DFT results

compound; space group; system; functional; remark; result; experiment
gaseous C6H5F; -; name: fluorobenzene; binary-encounter-Bethe (BEB) theory on Hartree-Fock orbitals with an ωB97M-V threshold; not checked against measurements; "total EI cross section (10 eV) 0.172 Å²; total EI cross section (12 eV) 0.811 Å²; total EI cross section (15 eV) 1.81 Å²; total EI cross section (20 eV) 4.02 Å²; total EI cross section (30 eV) 7.90 Å²; total EI cross section (50 eV) 11.5 Å²"; -
a-InGaZnO₄; -; "O atom (bonded to 2 In and 1 Ga; 3.63 Å from the defect) at an O vacancy (charge +2; the missing O was bonded to 1 Ga and 2 Zn; nearest metals Zn at 2.6 Å, Zn at 2.8 Å, Zn at 2.9 Å, Ga at 2.9 Å and Ga at 3.5 Å)"; r²SCAN; "not checked against measurements; a learned potential made the glass; without the cell's charged background, about 0.2 eV higher per unit of positive charge; with the core hole its sign may differ"; "initial-state contribution to the O 1s binding energy shift from the average over O atoms in the defect-free film 0.06 eV; initial-state chemical shift of the O 1s XPS binding energy from the same atom's defect-free value 0.08 eV"; -
amorphous In-Ga-Zn oxide (In:Ga:Zn = 4:1:1); -; O atom (bonded to 3 In and 1 Zn at 2.06 to 2.34 Å), defect-free, quenched sample 3; LAK on r²SCAN geometries; "such values missed their lab check; a learned potential made the glass; the sign means little, as η is near 1"; ¹⁷O QCC (C_Q) 1.98 MHz; -
initially bare bixbyite In2O3(111), after adsorbing 3.4 HCl per nm²; -; 1.78 nm² cell; r²SCAN+rVV10; -; "mean atoms-in-molecules (AIM) charge by Bader partitioning for added Cl with In coordination number 2 -0.66 e; d_Cl-In (avg.), added Cl bound to 2 In 2.665 Å"; -
gaseous NHMe; -; name: methylaminyl radical; PBE0-D3(BJ)//ωB97X-D3(BJ); this method's mean absolute error is over its lab check's limit; adiabatic electron affinity EA_ad 0.27 eV; -
electron-impact fragmentation of CF₃CF=CHF gas into the cation CHFCFCF₂⁺ and the atomic anion F⁻; -; parent molecule: (Z)-1,2,3,3,3-pentafluoropropene; B2GP-PLYP-D3(BJ)//ωB97X-D3(BJ); not checked against measurements; Eth (thermochemical, 0 K) 9.50 eV; -
bare Si(100), with buckled dimers (p(2×2)); -; "surface Si atom (bonded to 3 Si, and to Cl of the adsorbate; 0.3 Å below the adsorbate-free surface's top heavy atom) beside reacted SiH3Cl (split into SiH3 (on Si) and Cl (on Si)), coverage 0.85 per nm²"; HSE06 ΔSCF on r²SCAN+rVV10 geometries; "its lab check passed, but had no case like this; other products may be lower"; "Si 2p3/2 core-electron binding energy (CEBE) from the adsorbate-free substrate's vacuum level on a scale anchored to one measured line 105.12 eV; Si 2p3/2 core-level shift with respect to the substrate line 0.83 eV"; -
an O vacancy in amorphous In-Ga-Zn oxide (In:Ga:Zn = 2:3:1); -; 32 sampled sites that can trap electrons, Fermi level at the conduction band minimum; HSE; "a learned potential made the glass; not checked against measurements"; "site fraction with stable q = +2 56 %; site fraction with stable q = 0 44 %"; -
Si-Si bond cleavage in Si(SiH₃)F₂-SiH₃ (a cluster model of silicon) by H₃PO₄ in aqueous solution; -; extra explicit waters: 3, etchant: 1 M, mechanism: associative; LC-ωPBE-D3(BJ)/SMD//B3LYP-D4; "this method missed its lab check; the change with temperature is unreliable"; "per-bond log10 TST rate (rate in s⁻¹) for 1 M etchant at T = 80 °C -4.1; per-bond log10 TST rate (rate in s⁻¹) for 1 M etchant at T = 160 °C -2.8"; -
gaseous PtS2⁻; -; doublet, anion of: platinum disulfide; ωB97X-D3(BJ); -; "harmonic vibrational frequency of mode 2 of 4 (ascending order) 86 cm⁻¹; harmonic vibrational frequency of mode 3 of 4 (ascending order) 404 cm⁻¹; harmonic vibrational frequency of mode 4 of 4 (ascending order) 472 cm⁻¹"; -
Ru₂Al₃; No. 139; chlorine hopping between interstitial positions, at the highest saddle for diffusion within the (001) plane, Cl next to 5 Al and 1 Ru, host Ru displaced off the lattice sites; r²SCAN; rough, from a coarse k-mesh; relaxation volume 24.5 Å³; -
reaction WOS₂(g) + e⁻ → WOS⁺(g) + S⁻(g) + e⁻; -; -; B2GP-PLYP-D3(BJ)//ωB97X-D3(BJ); "not checked against measurements; spin-contaminated"; Eth (thermochemical, 0 K) 11.25 eV; -
Al₃Ta; No. 139; (101) surface plane, outer planes as cut: Al/Al/Ta/Al at depths of 0.0/0.9/1.8/2.6 Å, axes: 3.8 × 3.8 × 8.6 Å; rev-vdW-DF2; not checked against measurements; electron work function 4.0 eV; Al3Ta (phase not stated): work function = 3 eV (1500 K, approximate)
gas-phase reaction Co(Me-amd)2 → CoH(Me-amd) + CH3NC(CH3)NCH2; -; Me-amd: N,N'-dimethylacetamidinate; ωB97M-V; "a ground state's spin is unsure; a bond opens before this saddle, over an unknown barrier"; "transition-state imaginary frequency, given as a positive number 125 cm⁻¹; C–H distance in the transition state, breaking bond 2.179 Å; Co–N distance in the transition state, breaking bond 3.173 Å; dTS(Co-H), forming bond 1.621 Å"; -
bare NiAl(110); -; "C atom (bonded to 3 H and C; one of 2 alike) of intact adsorbed HNEt2, coverage 1.08 per nm²"; r²SCAN on r²SCAN+rVV10 geometries; the hole is probably overscreened in this small cell; "Bader charge on C in the core-hole state, including the charge of the hole -1.13 e; number of electrons gained by the adsorbate on core-hole formation from Bader analysis, which overestimates the charge transfer 0.31"; -
free pair of neutral titanium and strontium atoms; -; head-on approach along the lowest potential curve found, at the stated c.m. energy; scalar-relativistic CCSD(T); not checked against measurements; "minimum interatomic separation R_min in a collision at 10 eV 1.663 Å; minimum interatomic separation R_min in a collision at 30 eV 1.368 Å; minimum interatomic separation R_min in a collision at 100 eV 1.066 Å; minimum interatomic separation R_min in a collision at 300 eV 0.815 Å; minimum interatomic separation R_min in a collision at 1000 eV 0.566 Å"; -
shorted Mo(110)/t-HfO₂(100) (P42/nmc)/Mo(110) capacitor; -; 8 cation planes thick, clamped to the polar phase's lattice, pseudocubic indices, fourfold axis in the plane along the polar phase's long axis, bcc Mo strained to fit the film, abrupt single-domain model; PBEsol on r²SCAN+rVV10 geometries; not checked against measurements; absolute value of the out-of-plane field Ez in the film 0.1 MV/cm; -
the third transition state in the aqueous cleavage of the Si-O bond of SiF3-OSi(OH)2F (a cluster model of SiO2) by water (helped by H3PO4); -; "3 further explicit waters, etchant at 1 mol/L, associative path; at this point: Si-O breaks and H transfer"; ωB97M-V/SMD//B3LYP-D4; -; "WBI(Si–O_leaving) 0.26; q_IAO(central Si) 2.05 e; q_IAO(leaving O) -0.89 e"; -
Pt2Si; I4/mmm; (103) surface, outer planes as cut: Si/Pt/Pt/Si at depths of 0.0/0.4/1.3/1.8 Å, axes: 4.0 × 4.0 × 6.0 Å; r²SCAN+rVV10//rev-vdW-DF2; not checked against measurements; surface formation energy (at mid-range chemical potentials) 2.1 J m-2; -
CuBi; No. 51; structure optimized with r2SCAN, axes chosen so that c > a > b; HSE; without dispersion, so weakly bound layers or chains may lie too far apart; areal ballistic conductance for transport normal to the (111) plane 0.441 ×10¹⁵ S/m²; -
polar orthorhombic ZrO₂; -; nitrogen replacing oxygen, Wyckoff 4a site, coordinated by 3 Zr and 1 O, mean neighbour distance 2.23 Å; HSE; "a further charge may be stable; the carriers may be the host's own; a charge may not be stable; not checked against measurements"; maximum stable charge state, q_max 5 e; -
silanol-terminated SiO₂ (α-cristobalite, (101) face) with 4.9 single ≡Si–OH sites per nm²; -; "surface Si atom (bonded to 3 O, and to F of the adsorbate; 1.8 Å below the adsorbate-free surface's top heavy atom) beside reacted ClF3 (split into ClF2HO (with OH from the slab, with no bond to the surface) and F (on Si)), areal coverage of 0.61 per square nanometer"; r²SCAN on r²SCAN+rVV10 geometries; other products may be lower; "Bader effective charge of silicon in the ground state 3.25 e; Bader charge on Si in the core-hole state, including the charge of the hole 3.55 e"; -
L12 MgAg₃; -; geometry optimized at the r²SCAN level; LAK + Boltzmann transport with a constant mean free path; not checked against measurements; "transverse ordinary magnetoresistance Δρ/ρ0 (three-axis mean, B × mean free path = 100 T·nm) 2.5 %; transverse ordinary magnetoresistance Δρ/ρ0 (three-axis mean, B × mean free path = 1000 T·nm) 40 %; orbital magnetoresistance with field parallel to current (average of three axes, B times mean free path = 100 T nm) 1.1 %; orbital magnetoresistance with field parallel to current (average of three axes, B times mean free path = 1000 T nm) 14 %"; -
gas-phase reaction [Bi(OSiMe3)3]2 → 2 Bi(OSiMe3)3; -; -; a collision-limit estimate on r²SCAN-D4//PBE0-D3(BJ); not checked against measurements; log₁₀ of the upper-bound high-pressure-limit rate coefficient in s⁻¹ at 200 °C 11.9; -